crystal; space group; case; method; result
Mo-Ru compound MoRu2; -; (0001) surface slab, about 13 Å thick, with Fe for the outermost Ru; PBEsol+SOC; magnetic moment 0.83 Bohr magnetons per atom
Ta2Ge (tantalum germanide); Pnma; (100) surface plane, 13.6 Å film; DFT (r2SCAN); WF 3.56 eV
TiMnO4 (titanium manganese oxide); I-4m2; (100) surface plane, 5.6 Å film; DFT (r2SCAN); electron affinity 5.82 eV
Ti2Mo3Si4; P21/c; Sb substituting for Si (next to 4 Mo, 1 Si and 4 Ti), 1 in 16; HSE03; mean density of states in a window of roughly ±0.4 eV centred on EF 0.545 states/eV per atom